Calculated properties

At the PBEsol ΔSCF on r2SCAN+rVV10 geometries level, a surface In atom (bonded to 5 O, and to O of the adsorbate; 1.2 Å below the adsorbate-free surface's top heavy atom; In-O 2.09 to 2.48 Å, In-adsorbate O 2.12 Å) beside intact adsorbed HCOOH on hydroxylated bixbyite In2O3(111) substrate with 3.4 × 10¹⁴ bridging OH groups/cm² (0.56 nm⁻² coverage) (remark: its calibration, in a metal, may not carry over; at best metastable, as a reacted form is lower) shows a binding energy E_b of the indium 3d5/2 level with respect to the vacuum level of the surface without adsorbates (calibrated to one measured line) of 448.67 eV.